Computed values

formula, case, theory, remark, stable charge state at the VBM of amorphous InGa3Zn2O8 [e], defect charge state with the Fermi level at the conduction band edge of amorphous InGa3Zn2O8 [e]
an O vacancy near the interface of amorphous Al2O3 on amorphous InGa3Zn2O8, "2.6 Å into the amorphous InGa3Zn2O8 from interface 1, at a site bonded to 1 Ga + 2 Zn", HSE, one site in one model; shallow levels aren't counted; includes a wider rearrangement of the stack; a lower structure may be missing, 2, 0.00
oxygen vacancy with 2 incorporated hydrogen atoms near the interface of amorphous HfO2 on amorphous InGa3Zn2O8, 6.3 Å into the a-InGa3Zn2O8 from interface 1, TASK, one site in one model; shallow levels aren't counted; the passivant doesn't stay bonded at the defect; a nearby site is lower; a lower state of another sort isn't counted; the defect moves or rebonds away from this site; includes a wider rearrangement of the stack, 4, 2